Computed values

unsupported 6-cation-layer Hf₀.₅Zr₀.₅O₂ (-111) slab cleaved from the monoclinic P21/c phase, Hf and Zr in alternate planes, with 2 H2O taken up on each face, doped with 1 Si for Hf per 44 Å² cell, dopants in the middle layers by one-shot HSE06 on r2SCAN+rVV10 orbitals and geometries (remark: not checked against measurements) => Si substitution energy referenced to α-cristobalite (taken up) and monoclinic HfO₂ (given off) 2.241 eV per Si
unsupported 6-cation-layer ZrO₂ (111) slab cleaved from the monoclinic P21/c phase, clean surfaces, 1 substitutional Si for Zr in a 49 Å² lateral cell, dopants in the second cation layer by LDA on r2SCAN+rVV10 geometries (remark: not checked against measurements) => Si substitution energy referenced to α-cristobalite (taken up) and monoclinic ZrO₂ (given off) 1.314 eV per Si, change in the vacuum level difference across the slab relative to the undoped slab (surface closer to the dopants minus surface farther away) -0.03 eV